compound; system; method; barrier ZPE correction (referenced to the adsorbed initial state) [eV]; zero-point energy correction to the TS energy with respect to the isolated reactants [eV]; ZPE correction to the reactant adsorption energy [eV]; zero-point energy correction to the reaction energy relative to the separated reactants [eV]
α-quartz SiO2 (10-10) slab, vicinal silanol coverage 7.6 nm⁻²; "etch step (*O)2SiF2 + H2O(g) → (*O)SiF2(OH) + *OH (H2O breaking the Si-O back bond; once the site has reacted with 1 HF), 1.31 nm² cell"; r²SCAN+rVV10; -0.10; 0.00; 0.11; 0.10